| Formula | Space group | System | Method | Remark | Result |
|---|---|---|---|---|---|
| Ba2Sn3O8 | C2/m | - | MACE-MPA-0 (machine-learned potential) | - | energy of formation -2.2 eV per atom |
| Zn$_{2}$OS(110) | #122 | 8.7 Å thin film | r2SCAN | - | electron affinity 4.0 eV |
| ScCu$_{5}$ | #191 | Zn$_\text{Cu}$ (6-fold site), 1 in every 30 substituted | PBEsol | - | substitution energy -0.2 eV |
| Cu$_{2}$HfSSe$_{2}$(001) | #12 | 19.9 Å thin film | HISS | - | calculated smallest direct gap 1.768 eV |
| Ga$_{5}$As$_{3}$Te$_{3}$ | #25 | - | r2SCAN | - | lattice constant a 4.083 Å; lattice constant b 12.30 Å; lattice constant c 5.819 Å |
| ScHfP$_{2}$(110) | #141 | 5.5 Å thin film | r2SCAN+SOC | - | surface energy 1.8 J/m² |
| V$_{4}$O$_{2}$HF$_{7}$ | #1 | - | r2SCAN | - | density 3.816 g/cm³; mean distance to the nearest neighbour 1.881 Å; lattice constant a 4.804 Å; lattice constant b 5.461 Å; lattice constant c 6.755 Å; mean distance from F to its 2 nearest neighbours 2.013 Å |
| Nb$_{4}$W$_{3}$(010) | #8 | 6.4 Å thin film | HSE06 | doubtful: it includes the strain energy of another functional's geometry | surface energy 3.4 J/m² |
| AuGa | #194 | - | r2SCAN+SOC | doubtful: it includes the strain energy of another functional's geometry | energy of formation -0.2 eV per atom |
| RhSn2 | - | (101) film, about 11 Å thick, with Pb for the outermost Sn | HSE06 | - | calculated band gap 0.0 eV |
| InAl$_{3}$P$_{4}$ | #6 | neutral In$_\text{P}$ (site 1 of 4), cell size N$_{atoms}$ = 32 | r2SCAN | - | mean outward shift of the defect site's first shell of neighbours 0.230 Å; largest shift of a host atom 0.300 Å |
| In$_{4}$SbSe$_{3}$(100) | #139 | 5.9 Å thin film | r2SCAN+D3(BJ) | doubtful | work function 4.4 eV |